DFT results

DD-PBE0 on HSE06 geometries gives Ga on Mg's site next to Sc on Mg's site in MgO [Fm-3m] (charge +1, spin 1/2, about C2v symmetry, nucleus: Mg with 6 O at 2.08 to 2.11 Å, 4.13 Å from the atom with the most spin, mean of 2 alike) (remark: this charge is never the stable one; the isotropic part lacks core polarization) an isotropic hyperfine constant a(²⁵Mg) of -4.00 MHz and an anisotropic ²⁵Mg hyperfine coupling constant b (A∥ = a + 2b) of -0.24 MHz.